{"compound": "Si(100)-(2×1), with one F on each dimer atom", "system": "Ta atom (bonded to 5 Cl, and to F of the surface) of intact adsorbed TaCl5, coverage 0.85 per nm²", "method": "r²SCAN+rVV10", "shortest Ta-Cl bond distance [angstrom]": 2.23, "longest Ta–Cl bond [angstrom]": 2.37, "adsorbate–substrate bond distance d(Ta–F) [angstrom]": 2.29, "z coordinate relative to the highest non-hydrogen atom of the slab without adsorbate [angstrom]": 1.6}